First-principles data

HSE06+D3(BJ) run on Pt₃Sn₂S₂Se₈ in P3m1, no. 156, neutral selenium self-interstitial (Seᵢ), periodic cell with 45 atoms (remark: doubtful: the average over energy may be far from the value at the Fermi level itself, and can even change the other way) finished: electronic density of states near the Fermi level (within about 0.4 eV) = 0.065 states/eV per atom
HISS run on Fe₂Ba₂OSe₂F₂ in I4/mmm, no. 139, (100)-oriented surface, film thickness 4.1 Å finished: computed VBM–CBM gap = 2.51 eV
GGA-PBEsol run on Ga₁₁ScGe₆O₃₀ in P1, no. 1 (remark: doubtful: the cell isn't fully relaxed) finished: formation energy = -1.91 eV atom⁻¹
r²SCAN run on ordered Hg₀.₂Zn₀.₈S in I4̄, no. 82, neutral missing mercury atom (V_Hg), periodic cell with 40 atoms (remark: doubtful: the moment doesn't fit the electron count, so bands are partly filled on this k-mesh) finished: total magnetic moment per cell = 1.185 μ_B, largest on-site spin moment = 0.128 μ_B
DD-RSH-CAM run on Pb₂AgClBr₄ in C2/m, no. 12, bismuth-on-lead substitution (Bi_Pb), sublattice concentration 1/6 finished: computed largest spacing between adjacent energy levels near the Fermi level = 2.091 eV, computed energy gap between occupied and unoccupied states = 2.091 eV, total magnetic moment per cell = 1 μ_B, largest on-site spin moment = 0.442 μ_B
optB86b-vdW run on Zn₂Au₂Pd₅ in C2/m, no. 12 finished: computed VBM–CBM gap = 0.00 eV
GGA-PBEsol run on W3Mo2Ni in Amm2, (110) surface, 7.8 Å film finished: computed VBM–CBM gap = 0.00 eV
HISS run on B₂NP in Pmn2₁, no. 31, (100)-oriented surface, film thickness 7.2 Å finished: computed minimum direct energy gap = 3.344 eV
LDA run on TiSi₂ in P3₂12, no. 153, nickel-on-titanium substitution (Ni_Ti), sublattice concentration 1/9 finished: electronic density of states near the Fermi level (within about 0.4 eV) = 0.411 states/eV per atom
HISS+SOC run on Cu₂Au in I4/mmm, no. 139 finished: electronic density of states near the Fermi level (within about 0.2 eV) = 0.222 states/eV per atom, mean carrier speed at the Fermi energy = 13.18 10⁵ m/s
r2SCAN+D3(BJ)-ATM run on Al₂In₃AsSb₄ in I4̄m2, no. 119, (100)-oriented surface, film thickness 8.9 Å finished: electron affinity (EA) = 3.96 eV
LDA run on NiAgK₂Br₆ in R3̄, no. 148, (101̄0)-oriented surface, film thickness 6.3 Å finished: net spin moment = 0.22 μB/atom